Simulation summary

| crystal | symmetry | method | θD from the mean sound velocity [K] |
|---|---|---|---|
| PdSnS | Pca21 | r²SCAN | 325.4 |
| Ru4Bi7Pb | Cm | r²SCAN | 237.6 |
| Mg2Pt3Al | Cmmm | GGA-PBEsol | 340.5 |
| Sr2MnBiO6 | C2/m | MACE-MPA-0 (machine-learned potential) | 356.6 |